* LiAgTaNbO6 (R3): SevenNet-0 (machine-learned potential) lowest optical phonon frequency at Γ (imaginary shown as negative) 67.66 cm-1
* TaVC2 (P4/mmm): MACE-MPA-0 (machine-learned potential) stiffness matrix element C44 149.5 GPa, polycrystalline Poisson's ratio ν (Hill average) 0.258, polycrystalline P-wave velocity 7.507 km s⁻¹, aggregate shear-wave velocity V$_S$ 4.285 km s⁻¹, Debye temperature from elastic constants 653.8 K
* SiSn (P6$_3$/mmc, #194): PET-OMat-S (machine-learned potential) ΔE (vs. P-3m1 phase) 142.7 meV/atom
* Mo$_2$V$_2$S$_5$Se$_3$ (P3m1, #156), uniaxially strained by +1.6% along [1-100], zero transverse strain: PBE+D3(BJ) net magnetic moment μ 0.14 μ_B/atom
* Co$_2$PBr (P-6m2, #187): r²SCAN ⟨v$_F$⟩ 2.143 10⁵ m/s
* TiZrBi$_2$Br$_2$, nanosheet: GGA-PBEsol work function 4.32 eV
* wurtzite cadmium selenide, uniaxial [0001] strain of +3%: PBEsol+D3(BJ) lowest optical phonon frequency at Γ (imaginary shown as negative) 31.78 cm-1
* InAlAsSb (Pmm2, #25): PET-OMat-S (machine-learned potential) cell volume per atom 29.7 Å³/atom
* AlB$_3$N$_4$ (Imm2, #44), P = 2 GPa: PBE0 calculated smallest direct gap 4.787 eV
* Fe$_2$RuNi (P2/m, #10): GGA-PBE density of states N(E) averaged over approximately E$_F$ ± 0.2 eV 1.315 states/eV per atom, ⟨v$_F$⟩ 2.497 10⁵ m/s, electron spin polarization in an energy window around E$_F$ 5.86 %, maximum local spin moment 2.338 μ_B
* tetragonal lead titanium oxide (P4mm, #99), under biaxial strain of -1.6% in the (001) plane: GGA-PBEsol calculated band gap E$_g$ 1.69 eV
* silicon-I: rSCAN bulk modulus K 97 GPa; vs experiment: bulk modulus = 100 GPa (single crystal, 298 K, from single-crystal elastic constants)